Calculated properties

According to r2SCAN meta-GGA, MgS3Zn2 in Cc has a cell volume per atom of 20.6 A^3/atom.
At the r²SCAN+rVV10 level, Ba4CaSr8 in R-3m shows a cell volume per atom of 55.9 A^3/atom.